## α-cristobalite SiO₂(101) slab with single (Q3) silanols at a coverage of 4.9 nm⁻², C atom (in a molecule with no bond to the surface; bonded to 3 H and C; one of 4 alike) of intact adsorbed Ni(acac)2, coverage 0.61 per nm²
PBEsol ΔSCF on r2SCAN+rVV10 geometries results
remark: its lab check passed, but had no case like this
C 1s BE (vs. E_vac of the adsorbate-free surface, one-point calibration to experiment): 290.74 eV

## hydroxylated monoclinic HfO2(-111), with 2.3 terminal OH and 2.3 bridging OH per nm², C atom (bonded to 2 H, N and C) of intact adsorbed HNEtMe, coverage 0.76 per nm²
PBEsol ΔSCF on r2SCAN+rVV10 geometries results
remark: its lab check passed, but had no case like this
C 1s BE (vs. E_vac of the adsorbate-free surface, one-point calibration to experiment): 290.84 eV

## hydroxylated wurtzite ZnO(101̄0), with 3.0 terminal OH, 3.0 bridging OH and 3.0 H₂O per nm² of surface, C atom (in C2H3O2; bonded to 2 O and C) of reacted acetic acid (split into C2H3O2 (on Zn) and H (on O)), coverage 0.75 per nm²
r2SCAN ΔSCF on r2SCAN+rVV10 geometries results
remark: other products may be lower; less sure, as electrons probably drifted into a level that the hole pulls down
C 1s BE (vs. E_vac of the adsorbate-free surface, one-point calibration to experiment): 293.22 eV

## Al₂O₃ (amorphous, 7.2 surface OH per nm²), C atom (bonded to 2 H, N and C; one of 8 alike) of intact adsorbed Hf(NEt2)4, coverage 0.45 per nm²
PBEsol ΔSCF on r2SCAN+rVV10 geometries results
remark: its lab check passed, but had no case like this; one small patch, and a learned potential made the glass; the surface is metastable, as it has a lower form; at best metastable, as a reacted form is lower
C 1s BE (vs. E_vac of the adsorbate-free surface, one-point calibration to experiment): 289.82 eV

## hydroxylated monoclinic ZrO₂(1̄11) surface (4.5 bridging OH/nm²), C atom (in C2H6NZr; bonded to 3 H and N; one of 2 alike) of the adsorbed product of the step O-H* + (O)2Zr(NMe2)2* → (O)3Zr(NMe2)* + HNMe2 (earlier: Zr(NMe2)4 binds at O-H and loses NMe2 as HNMe2, then the grafted group loses NMe2 as HNMe2 to another O-H), coverage 0.75 per nm²
r2SCAN ΔSCF on r2SCAN+rVV10 geometries results
remark: its lab check passed, but had no case like this; the product may have lower forms
C 1s BE (vs. E_vac of the adsorbate-free surface, one-point calibration to experiment): 290.03 eV

## β-Si3N4(10-10) with 4.5 NH2 and 4.5 NH per nm², C atom (bonded to 3 H and Al; C-Al 1.98 Å) of intact adsorbed AlMe3, coverage 0.76 per nm²
r2SCAN ΔSCF on r2SCAN+rVV10 geometries results
remark: its lab check passed, but had no case like this
C 1s BE (vs. E_vac of the adsorbate-free surface, one-point calibration to experiment): 287.30 eV

## Cu(111) (clean surface), C atom (in a molecule with no bond to the surface; bonded to 2 H and 2 C) of intact adsorbed Si(nPr)Cl3, coverage 1.14 per nm²
PBEsol ΔSCF on r2SCAN+rVV10 geometries results
remark: its lab check passed, but had no case like this; at best metastable, as a reacted form is lower
C 1s BE (vs. E_F, one-point calibration to experiment): 284.93 eV

## clean, symmetrically dimerized (2×1) diamond(100) surface, C atom (bonded to H and 2 C, and to C of the surface; one of 3 alike) of intact adsorbed pyridine, coverage 0.99 per nm²
PBEsol ΔSCF on r2SCAN+rVV10 geometries results
C 1s BE (vs. E_vac of the adsorbate-free surface, one-point calibration to experiment): 290.61 eV
ΔE_B(C 1s) relative to the substrate line: -0.45 eV

## bare GaN(10-10), C atom (in C2H5; bonded to 3 H and C; 2.7 Å above the adsorbate-free surface's top heavy atom) of reacted AlEt3 (split into C2H5Al (on Ga and N) and 2 × C2H5 (on Ga)), coverage 1.01 per nm²
HSE06 ΔSCF on r2SCAN+rVV10 geometries results
remark: its lab check passed, but had no case like this; other products may be lower
C 1s BE (vs. E_vac of the adsorbate-free surface, one-point calibration to experiment): 289.20 eV

## Ru(0001) (clean surface), C atom (bonded to 3 H and Al) of intact adsorbed AlMeCl2, coverage 0.99 per nm²
r2SCAN ΔSCF on r2SCAN+rVV10 geometries results
remark: its lab check passed, but had no case like this; at best metastable, as a reacted form is lower
C 1s BE (vs. E_F, one-point calibration to experiment): 282.85 eV